r2SCAN molecular dynamics run on H-terminated Si(111) with 7.8 H per nm² replaced by F, one impact of a neutral 25 eV Ar atom, normal incidence, impact parameter 1.72 Å to F (1.6 Å above the top) and 1.72 Å to Si (at the top), slab at 0 K, depths below the host's highest atom, negative above it (remark: one trajectory, not a mean) finished: distance of the incident particle from the nearest target atom 1.2 fs into the simulation = 3.22 angstrom, distance of the incident particle from the nearest target atom 7.1 fs into the simulation = 2.69 angstrom, distance of the incident particle from the nearest target atom 13 fs into the simulation = 2.25 angstrom, distance of the incident particle from the nearest target atom 19.1 fs into the simulation = 1.98 angstrom, distance of the incident particle from the nearest target atom 25.5 fs into the simulation = 2.06 angstrom, distance of the incident particle from the nearest target atom 32.4 fs into the simulation = 1.93 angstrom
r2SCAN molecular dynamics run on α-quartz SiO2(0001) with 9.7 geminal silanols per nm² after substituting Cl for 9.7 OH per nm², one impact of a neutral 25 eV Ar atom, normal incidence, aimed 0.1 Å from the highest Si atom, on a line passing 1.31 Å from an Cl 1.5 Å above the top and 0.10 Å from an Si at the top, slab at 0 K, depths below the host's highest atom, negative above it (remark: one trajectory, not a mean) finished: distance of the incident particle from the nearest target atom 36.6 fs into the simulation = 1.97 angstrom, distance of the incident particle from the nearest target atom 50.6 fs into the simulation = 2.14 angstrom, distance of the incident particle from the nearest target atom 65.7 fs into the simulation = 2.30 angstrom, distance of the incident particle from the nearest target atom 83.2 fs into the simulation = 2.59 angstrom, distance of the incident particle from the nearest target atom 101.2 fs into the simulation = 3.41 angstrom